With GGA-PBEsol, we obtain for chalcopyrite CuGaSe2 in I-42d (remark: doubtful: the gap is so narrow that the bands may be crossed or inverted) a calculated smallest direct gap of 0.138 eV. Experiment gives it a band gap of 1.6 eV.